First-principles data

r²SCAN-L run on CaMgGa3 (space group I-4m2, No. 119) (remark: doubtful: it includes the strain energy of another functional's geometry) finished: E_form = -0.4 eV per atom
r²SCAN run on MgScPt (space group P31m, No. 157), In dopant on a Mg site (In_Mg), on 1 of 9 sublattice sites finished: density of states N(E) averaged over approximately EF ± 0.4 eV = 0.693 states/eV per atom